| Crystal | Space group | Case | Method | Remark | Result |
|---|---|---|---|---|---|
| Sn3Pb3Si2 | P3m1 | - | GGA-PBEsol | - | density of states N(E) averaged over approximately EF ± 0.2 eV 0.232 states/eV per atom |
| Ca2V2O5 | Pbam | +1.2% uniaxial strain along [100] | GGA-PBE | not the ground state | a-axis length 5.361 angstrom; lattice parameter b 10.39 angstrom; cell length c 3.873 angstrom; density 4.032 g cm⁻³; mean nearest-neighbor separation 2.031 angstrom; smallest first-neighbour distance of oxygen 1.930 angstrom |